rev-vdW-DF2 predicts that Pb5SnSe6 in Amm2 (remark: doubtful) has an electron band mass of 0.12 m0.

DFT-r2SCAN gives K1 Na2 Se4 V1 in I-42m an electron band mass of 1.11 m0.

rVV10 gives an isolated sheet of rhodium(III) bromide in C2/m (3-layer slab) an electron band mass of 1.99 m0.

DFT-PBEsol gives ordered In0.2Al0.8P0.2Sb0.8 in I-4 an electron band mass of 0.31 m0.

DFT (LDA) gives an isolated sheet of Co1 I3 in C2/m (3-layer slab) (remark: doubtful) an electron band mass of 2.61 m0.

DFT-r2SCAN gives Ca3 Ga2 P4 in C2/c an electron band mass of 0.42 m0.

DFT-HSE06 predicts that ordered Mg0.5Hg0.5Se0.25Te0.75 in Pm has an electron band mass of 0.12 m0.

r2SCAN+D3(BJ)+SOC predicts that ordered Hg0.5Zn0.5S in Pmn2_1 has an electron band mass of 0.11 m0.

rVV10 gives an isolated sheet of S1 Se1 Zr1 in P2/m (1 layer thick) an electron band mass of 0.39 m0.

r2SCAN+D3(BJ)-ATM+SOC predicts that Ca1 I1 Mg1 Sb1 in R-3m has an electron band mass of 0.38 m0.

r2SCAN+D3(BJ) predicts that an isolated sheet of 1T-hafnium disulfide (2-layer slab) has an electron band mass of 0.46 m0.

DFT-r2SCAN predicts that BaCF in C2/m has an electron band mass of 0.89 m0.

SCAN predicts that Br2 Cl4 Cs2 Ge1 in I4/mmm has an electron band mass of 0.56 m0.

GLLB-SC gives Hf3 S2 Se10 Zr3 in Cm (remark: doubtful) an electron band mass of 0.56 m0.

DFT-r2SCAN predicts that Al1 Cu1 Se1 Te1 in Cc has an electron band mass of 0.14 m0.

DFT-PBEsol gives Ag3 Bi2 Cs1 Rb2 in R-3m an electron band mass of 0.26 m0.

HSE06+D3 predicts that an isolated sheet of Hf2 S4 Se2 Zr1 in C2 (1 layer thick) (remark: doubtful) has an electron band mass of 0.42 m0.

DFT-r2SCAN gives an isolated sheet of Br1 Cl1 Zr1 in R3m (2-layer slab) an electron band mass of 0.87 m0.

BEEF-vdW predicts that Al2 As1 Cu1 Se2 in F222 has an electron band mass of 0.13 m0.

DFT-r2SCAN predicts that LaLu5Nb2O14 in C2/m (remark: doubtful) has an electron band mass of 2.11 m0.

DFT-r2SCAN predicts that SrBa2PbTe4 in P2/m has an electron band mass of 0.41 m0.

WC predicts that Ge2 Hf1 O8 Si1 in Immm has an electron band mass of 0.31 m0.

mBEEF gives an isolated sheet of At2 Pb1 in P6_3mc (1 layer thick) an electron band mass of 0.22 m0.

r2SCAN+D3(BJ) gives an isolated sheet of I2 Pd1 Se6 in P-1 (1 layer thick) an electron band mass of 1.07 m0.

MS0 gives PtSnS in Pca21 an electron band mass of 0.22 m0.

HISS+SOC predicts that an isolated sheet of molybdenum ditelluride in P-6m2 (2-layer slab) has an electron band mass of 0.37 m0.

r2SCAN+D3(BJ) predicts that an isolated sheet of CdI2-type calcium iodide in P-3m1 (1 layer thick) has an electron band mass of 0.64 m0.

r2SCAN+D4 predicts that InSiO3 in P-31m has an electron band mass of 0.37 m0.

LAK gives an isolated sheet of Hf1 Se4 Te1 in P2/m (3-layer slab) an electron band mass of 0.18 m0.

r2SCAN+D3(BJ) predicts that an isolated sheet of Br2 Lu1 S2 Sc1 in Pmm2 (1 layer thick) has an electron band mass of 1.00 m0.

rVV10 predicts that an isolated sheet of gallium(II) sulfide in C2/m (2-layer slab) has an electron band mass of 0.28 m0.

DFT-PBEsol gives Ag2 Cd1 S3 Si1 Te1 in Cm an electron band mass of 0.15 m0.